Formula, Case, Method, Remark, Isotropic hf interaction constant a of ⁶⁹Ga [MHz], Anisotropic part (A∥ − a_iso)/2 of the ⁶⁹Ga hyperfine interaction [MHz]
α-gallium(III) nitride, "ruthenium interstitial, charge +1, spin 1/2, about Cs symmetry, nucleus: Ga with 4 N at 1.90 to 1.94 Å, 4.2 Å from the atom with the most spin", r2SCAN on HSE06 geometries, this charge is never the stable one; the isotropic part lacks core polarization; in a test radical the isotropic part was over 25% off the all-electron value, 258, 11.5